Crystal	Space group	Case	Theory	Remark	Result
ZnMgSiO$_4$	No. 12	-	rigid-ion Morse (force field)	-	elastic Debye temperature θ$_D$ 528.9 K
trirutile Bi$_2$MgO$_6$	-	(100) facet, film 7.3 angstroms in thickness	LDA	-	VBM depth below vacuum 8.10 eV
RuWN	No. 129	neutral Va$_{\mathrm{N}}$, 24-atom host supercell	PBEsol	-	density of electronic states g(E) within roughly 0.4 eV on either side of the Fermi level 0.682 states/eV per atom
ordered GaSe$_{0.75}$S$_{0.25}$	No. 156	Fe$_{\mathrm{Ga}}$ (site 4 of 4), doped at 1 in 16, biaxially strained by +2% in the (0001) plane	PBE+D3(BJ)	-	unit cell dimension a 3.813 Å; lattice parameter c 15.32 Å; mean distance between the dopant and its 4 nearest neighbours 2.382 Å; atomic volume change ΔΩ/Ω$_0$ -1.438 %
Ge5SiP6	Cm	sheet, 1 layer	PBE0@PBE	-	theoretical energy gap 3.02 eV
Al$_2$RbCsAs$_2$O$_7$	No. 44	-	MACE-MPA-0 (machine-learned potential)	-	bulk modulus 44 GPa
MoTiC	No. 156	-	PBE	-	atomic volume 12.7 Å³ per atom
Pb2SSe	R-3m	(11-20) surface, 4.3 Å film	PBEsol	doubtful: it includes the strain energy of another functional's geometry	surface formation energy 0.28 J/m²
ordered In$_{0.75}$Ga$_{0.25}$P	No. 160	neutral Va$_{\mathrm{In}}$ (site 2 of 3), 32-site supercell, all Δμ = 0 relative to the elemental phases	PBEsol	doubtful	formation enthalpy 3.88 eV
Ge$_6$STe$_5$	No. 1	-	HSE06@PBE	-	theoretical widest band gap in the vicinity of the Fermi level 0.816 eV; theoretical ε(lowest unoccupied) − ε(highest occupied) 0.816 eV
Cd4Se3S	P-43m	neutral Cd vacancy, 32-atom cell, from the pure elements	revTPSS	doubtful: it includes the strain energy of another functional's geometry	formation enthalpy 3.14 eV
LaB6	Pm-3m	-	LDA	-	density of electronic states g(E) within roughly 0.4 eV on either side of the Fermi level 0.121 states/eV per atom